DFT results

Task: estimate the PBEsol result for Ruddlesden-Popper Ca5Zr4O13 (stress-free) (remark: not checked against measurements).
Answer: formation energy with respect to 4 perovskite CaZrO$_3$ + 1 rock-salt CaO 207.9 meV per formula unit